Calculated properties

At the DFT-PBEsol level, YLuZn2P2O2 in P2/m shows a strong optical absorption onset E_onset at 10 μm⁻¹ of 2.633 eV, a reflectance R at λ = 589 nm of 31.96 %, a refractive index at 589 nm of 3.599, an absorption index k at 589 nm of 0.083, a refractive index at 193 nm of 1.349 and an absorption index k at 193 nm of 2.121.

At the DD-r2SCANH level, LiBSe2 in I-42d (-0.5% uniaxial strain along [001]) shows a strong optical absorption onset E_onset at 10 μm⁻¹ of 5.029 eV, a reflectance R at λ = 589 nm of 17.48 %, a refractive index at 589 nm of 2.437, an absorption index k at 589 nm of 0.000, a refractive index at 193 nm of 3.121 and an absorption index k at 193 nm of 1.585.